Computed values

crystal	space group	theory	electric field gradient (EFG) V_zz at chromium nuclei [×10²¹ V/m²]	asymmetry parameter of the electric field gradient at Cr	magnitude of the Cr quadrupole coupling constant [MHz]	highest pure quadrupole resonance frequency of chromium [MHz]
TlZnCrSe3	P21/m	r2SCAN meta-GGA	0.84	0.81	3.05	1.68